| Crystal | Space group | Theory | Calculated energy band gap [eV] |
|---|---|---|---|
| Ba4SbTe2I | P2 | HSE06 | 1.2 |